Computed values

We ran LAK on r2SCAN geometries on a Zn atom (bonded to 4 O; 3.77 Å from the defect) at an O vacancy with two H 4.1 and 4.2 Å away (charge 0; as two H on metals; the missing O was bonded to 4 In; the metals nearest to the vacant site are In at 2.3 Å, In at 2.6 Å, In at 2.6 Å, In at 2.8 Å and Zn at 3.0 Å) in amorphous ternary oxide containing indium and zinc in a mole ratio of 1 to 2 (remark: such values missed their lab check; a learned potential made the glass) and found that its ⁶⁷Zn quadrupolar coupling constant C_Q is -12.6 MHz.

We ran LAK on r2SCAN geometries on a Zn atom (bonded to 3 O; to 4 O without the defect; 1.90 Å from the defect) at an O vacancy (charge 0; the missing O was bonded to 1 In and 3 Zn; nearest metals Zn at 1.7 Å, Zn at 1.9 Å, Zn at 2.0 Å, In at 2.6 Å and Zn at 3.1 Å) in amorphous ternary oxide containing indium and zinc in a mole ratio of 1 to 5 (remark: such values missed their lab check; a learned potential made the glass; it may ionize in a larger cell) and found that its ⁶⁷Zn quadrupolar coupling constant C_Q is -25.0 MHz.